At the r2SCAN molecular dynamics level, the recoil ejection of As from the surface of clean InAs(110) (PKA: outermost As with 3 As–In bonds to the surface, E_PKA = 6.863 eV, direction: outward normal, cell: 1.57 nm², temperature: 0 K, one trajectory) shows an E_kin,⊥ of the As atom at 13.93 fs of 6.07 eV, an E_kin,⊥ of the As atom at 25.8 fs of 4.81 eV, an E_kin,⊥ of the As atom at 42.39 fs of 3.20 eV, an E_kin,⊥ of the As atom at 62.58 fs of 2.12 eV, an E_kin,⊥ of the As atom at 86.14 fs of 1.47 eV and an E_kin,⊥ of the As atom at 112.88 fs of 1.09 eV.